binary-encounter-Bethe (BEB) theory on G0W0 levels//ωB97X-D3(BJ) gives gaseous Ru(O2CH)3 (name: tris(formato)ruthenium) (remark: not checked against measurements) a total cross section for ionization by electron impact at 70 eV of 20.3 Å², a total cross section for ionization by electron impact at 100 eV of 20.8 Å², a total cross section for ionization by electron impact at 200 eV of 17.8 Å², a total cross section for ionization by electron impact at 500 eV of 11.1 Å² and a total cross section for ionization by electron impact at 1000 eV of 6.92 Å².
binary-encounter-Bethe (BEB) theory on G0W0 levels//ωB97X-D3(BJ) gives gaseous BMe2(SMe) (name: (methanethiolato)dimethylborane) (remark: not checked against measurements) a total cross section for ionization by electron impact at 70 eV of 15.6 Å², a total cross section for ionization by electron impact at 100 eV of 14.9 Å², a total cross section for ionization by electron impact at 200 eV of 11.5 Å², a total cross section for ionization by electron impact at 500 eV of 6.56 Å² and a total cross section for ionization by electron impact at 1000 eV of 3.93 Å².
binary-encounter-Bethe (BEB) theory on G0W0 levels//ωB97X-D3(BJ) predicts that gaseous ZrCl2(NMe2)2 (name: dichlorobis(dimethylamido)zirconium) (remark: not checked against measurements) has a total cross section for ionization by electron impact at 70 eV of 28.5 Å², a total cross section for ionization by electron impact at 100 eV of 27.6 Å², a total cross section for ionization by electron impact at 200 eV of 21.7 Å², a total cross section for ionization by electron impact at 500 eV of 12.6 Å² and a total cross section for ionization by electron impact at 1000 eV of 7.59 Å².
binary-encounter-Bethe (BEB) theory on G0W0 levels//ωB97X-D3(BJ) predicts that gaseous WF3Cl2 (name: dichlorotrifluorotungsten) (remark: not checked against measurements) has a total cross section for ionization by electron impact at 70 eV of 13.8 Å², a total cross section for ionization by electron impact at 100 eV of 14.0 Å², a total cross section for ionization by electron impact at 200 eV of 11.8 Å², a total cross section for ionization by electron impact at 500 eV of 7.32 Å² and a total cross section for ionization by electron impact at 1000 eV of 4.54 Å².